Simulation summary

## Y2C3N6 [C2/m], -2.4% biaxial strain in the (001) plane
GGA-PBEsol results
total energy per atom referenced to zero strain: 8.295 meV atom⁻¹
average in-plane normal stress (+ tensile, − compressive): -4.450 GPa

## C6H6Se4 [P21]
r2SCAN+D3(BJ) results
volume: 13.9 Å^3/atom